Computed values

At the HSE06 + spin-orbit coupling level, holes in Ca2TiSiO6 [Fm-3m, No. 225] shows a thermopower at 600 K for a doping level of 1e+18 cm⁻³ of 785 μV K⁻¹, a thermopower at 600 K for a doping level of 1e+19 cm⁻³ of 587 μV K⁻¹, a thermopower at 600 K for a doping level of 1e+20 cm⁻³ of 390 μV K⁻¹ and a thermopower at 600 K for a doping level of 1e+21 cm⁻³ of 200 μV K⁻¹.

According to r2SCAN + spin-orbit coupling, holes in disodium tin trioxide [C2/c, No. 15] (remark: The holes are so heavy that they may hop rather than move in bands, which the calculation assumes) has a thermopower at 600 K for a doping level of 1e+18 cm⁻³ of 944 μV K⁻¹, a thermopower at 600 K for a doping level of 1e+19 cm⁻³ of 746 μV K⁻¹, a thermopower at 600 K for a doping level of 1e+20 cm⁻³ of 548 μV K⁻¹ and a thermopower at 600 K for a doping level of 1e+21 cm⁻³ of 350 μV K⁻¹.

At the HSE06 + spin-orbit coupling level, holes in cubic tungstia shows a thermopower at 600 K for a doping level of 1e+18 cm⁻³ of 823 μV K⁻¹, a thermopower at 600 K for a doping level of 1e+19 cm⁻³ of 624 μV K⁻¹, a thermopower at 600 K for a doping level of 1e+20 cm⁻³ of 426 μV K⁻¹ and a thermopower at 600 K for a doping level of 1e+21 cm⁻³ of 228 μV K⁻¹.

According to HSE06 + spin-orbit coupling, electrons in Y4Te3Se2S2 [C2/m, No. 12] has a thermopower at 600 K for a doping level of 1e+18 cm⁻³ of -633 μV K⁻¹, a thermopower at 600 K for a doping level of 1e+19 cm⁻³ of -437 μV K⁻¹, a thermopower at 600 K for a doping level of 1e+20 cm⁻³ of -255 μV K⁻¹ and a thermopower at 600 K for a doping level of 1e+21 cm⁻³ of -102 μV K⁻¹.

At the r2SCAN + spin-orbit coupling level, holes in D022 vanadium trialuminide [I4/mmm, No. 139] (remark: The undoped crystal's own electrons and holes change the coefficient by 10 μV/K or more up to 10²¹ per cm³ at 300 K, up to 10²¹ at 600 K and up to 10²¹ at 900 K, and the second set's often at heavier doping and lower temperature too. Those values hang on the overlap, and on giving electrons and holes the same relaxation time. HSE06 gives these bands no gap) shows a thermopower at 600 K for a doping level of 1e+18 cm⁻³ of 3 μV K⁻¹, a thermopower at 600 K for a doping level of 1e+19 cm⁻³ of 4 μV K⁻¹, a thermopower at 600 K for a doping level of 1e+20 cm⁻³ of 10 μV K⁻¹ and a thermopower at 600 K for a doping level of 1e+21 cm⁻³ of 58 μV K⁻¹.

According to HSE06 + spin-orbit coupling, electrons in hafnium(IV) oxide [P42/nmc, No. 137] has a thermopower at 600 K for a doping level of 1e+18 cm⁻³ of -621 μV K⁻¹, a thermopower at 600 K for a doping level of 1e+19 cm⁻³ of -424 μV K⁻¹, a thermopower at 600 K for a doping level of 1e+20 cm⁻³ of -237 μV K⁻¹ and a thermopower at 600 K for a doping level of 1e+21 cm⁻³ of -100 μV K⁻¹.

At the HSE06 + spin-orbit coupling level, holes in MgAlO(PO4) [P21/c, No. 14] (remark: The holes are so heavy that they may hop rather than move in bands, which the calculation assumes) shows a thermopower at 600 K for a doping level of 1e+18 cm⁻³ of 794 μV K⁻¹, a thermopower at 600 K for a doping level of 1e+19 cm⁻³ of 596 μV K⁻¹, a thermopower at 600 K for a doping level of 1e+20 cm⁻³ of 398 μV K⁻¹ and a thermopower at 600 K for a doping level of 1e+21 cm⁻³ of 201 μV K⁻¹.

According to HSE06 + spin-orbit coupling, electrons in Ag2GeS3 [Cmc21] has a thermopower at 600 K for a doping level of 1e+18 cm⁻³ of -386 μV K⁻¹, a thermopower at 600 K for a doping level of 1e+19 cm⁻³ of -199 μV K⁻¹ and a thermopower at 600 K for a doping level of 1e+20 cm⁻³ of -66 μV K⁻¹.

According to r2SCAN + spin-orbit coupling, electrons in Mg2ZnO3 [P-3m1, No. 164] has a thermopower at 600 K for a doping level of 1e+18 cm⁻³ of -445 μV K⁻¹, a thermopower at 600 K for a doping level of 1e+19 cm⁻³ of -252 μV K⁻¹ and a thermopower at 600 K for a doping level of 1e+20 cm⁻³ of -92 μV K⁻¹.

According to r2SCAN + spin-orbit coupling, holes in caesium aluminium molybdate [P-3m1, No. 164] has a thermopower at 600 K for a doping level of 1e+18 cm⁻³ of 765 μV K⁻¹, a thermopower at 600 K for a doping level of 1e+19 cm⁻³ of 567 μV K⁻¹, a thermopower at 600 K for a doping level of 1e+20 cm⁻³ of 371 μV K⁻¹ and a thermopower at 600 K for a doping level of 1e+21 cm⁻³ of 190 μV K⁻¹.

At the r2SCAN + spin-orbit coupling level, holes in Cs2KRh(CN)6 [P21/c, No. 14] (remark: The holes are so heavy that they may hop rather than move in bands, which the calculation assumes) shows a thermopower at 600 K for a doping level of 1e+18 cm⁻³ of 794 μV K⁻¹, a thermopower at 600 K for a doping level of 1e+19 cm⁻³ of 596 μV K⁻¹, a thermopower at 600 K for a doping level of 1e+20 cm⁻³ of 397 μV K⁻¹ and a thermopower at 600 K for a doping level of 1e+21 cm⁻³ of 196 μV K⁻¹.

According to r2SCAN + spin-orbit coupling, electrons in calcium molybdenum oxide [I41/amd, No. 141] has a thermopower at 600 K for a doping level of 1e+18 cm⁻³ of -611 μV K⁻¹, a thermopower at 600 K for a doping level of 1e+19 cm⁻³ of -414 μV K⁻¹, a thermopower at 600 K for a doping level of 1e+20 cm⁻³ of -222 μV K⁻¹ and a thermopower at 600 K for a doping level of 1e+21 cm⁻³ of -74 μV K⁻¹.

According to HSE06 + spin-orbit coupling, holes in Ag2Al2TeSe3 [C2, No. 5] has a thermopower at 600 K for a doping level of 1e+18 cm⁻³ of 653 μV K⁻¹, a thermopower at 600 K for a doping level of 1e+19 cm⁻³ of 456 μV K⁻¹, a thermopower at 600 K for a doping level of 1e+20 cm⁻³ of 275 μV K⁻¹ and a thermopower at 600 K for a doping level of 1e+21 cm⁻³ of 130 μV K⁻¹.

According to r2SCAN + spin-orbit coupling, electrons in Be4TeO7 [F-43m, No. 216] has a thermopower at 600 K for a doping level of 1e+18 cm⁻³ of -446 μV K⁻¹, a thermopower at 600 K for a doping level of 1e+19 cm⁻³ of -252 μV K⁻¹ and a thermopower at 600 K for a doping level of 1e+20 cm⁻³ of -93 μV K⁻¹.

At the r2SCAN + spin-orbit coupling level, holes in NdZnAsO [P4/nmm] (remark: The undoped crystal's own electrons and holes change the coefficient by 10 μV/K or more up to 10¹⁸ per cm³ at 900 K, and the second set's often at heavier doping and lower temperature too. Those values hang on the gap, and on giving electrons and holes the same relaxation time. r2SCAN usually makes a gap too narrow. In the DFT code and without spin-orbit coupling, HSE06 gives these bands a gap of 1.61 eV) shows a thermopower at 600 K for a doping level of 1e+18 cm⁻³ of 615 μV K⁻¹, a thermopower at 600 K for a doping level of 1e+19 cm⁻³ of 419 μV K⁻¹, a thermopower at 600 K for a doping level of 1e+20 cm⁻³ of 237 μV K⁻¹ and a thermopower at 600 K for a doping level of 1e+21 cm⁻³ of 86 μV K⁻¹.

According to HSE06 + spin-orbit coupling, electrons in chalcopyrite zinc germanium dinitride has a thermopower at 600 K for a doping level of 1e+18 cm⁻³ of -386 μV K⁻¹, a thermopower at 600 K for a doping level of 1e+19 cm⁻³ of -197 μV K⁻¹ and a thermopower at 600 K for a doping level of 1e+20 cm⁻³ of -63 μV K⁻¹.